Crystal  Symmetry  Functional  V/N [Å³ per atom]
monoclinic TlBa₂₂BiTh₈S₅₆  #8  r²SCAN+rVV10  28.1